Simulation summary

1. amorphous SiO2 with 4.1 OH per nm², reaction C5H13O2Si* + H* → C3H8 + C2H6O2Si* at a full inhibitor layer of trimethoxy(propyl)silane (bound by Si(nPr)(OMe)3 + H* → SiC5H13O2* + CH4O; 2.8 per nm²), 1.45 nm² cell: ωB97M-V//r²SCAN+rVV10 (remark: r2SCAN+rVV10 missed its lab check on layers' densities and losses; a higher saddle may lie on the way; one patch of a glass that a learned potential made; the slab has a lower form) activation energy Ea 2.79 eV
2. Si(100)-(2×1), with one Cl on each dimer atom, etch step (*Si)2(*SiCl)GeCl + Cl2(g) → (*Si)2GeCl2 + *SiCl2 (Cl2 breaking the Ge-Si dimer bond; Ge in place of the reacting Si atom), 1.18 nm² cell: HSE06-D3(BJ)//r²SCAN+rVV10 (remark: r2SCAN+rVV10 missed its lab check on barriers; a lower path may exist; its electronic state is in doubt) reaction barrier with respect to the adsorbed reactant 1.79 eV, TS energy relative to separated reactants 1.60 eV, reverse activation energy 2.87 eV, max_(i<j) (Ej − Ei) along the reaction path 1.79 eV